First-principles data

With DFT-HSE06, we obtain for La2Bi2O4SeS (Pm) a mean interatomic distance between selenium and its 11 nearest neighbouring atoms of 3.346 Å and a mean interatomic distance between sulfur and its 11 nearest neighbouring atoms of 3.352 Å.